An O atom (bonded to 2 Ga and 1 Zn; 2.28 Å from the defect) at an O vacancy holding one H (charge -1; as H on metal; the missing O was bonded to 2 In, 1 Ga and 1 Zn; nearest metals In at 1.9 Å, Ga at 1.9 Å, Zn at 2.0 Å, In at 2.7 Å and Ga at 3.6 Å) in a-InGaZnO₄ obtained at a quenching rate of 270 K ps⁻¹ was studied in r²SCAN (remark: such values missed their lab check; a learned potential made the glass; it may ionize in a larger cell; metals trap two of the electrons, and in HSE06 such forms are almost never as stable as charge +1; the sign means little, as η is near 1), where its quadrupole coupling C_Q of ¹⁷O equals 4.66 MHz and its field-gradient asymmetry η equals 0.94.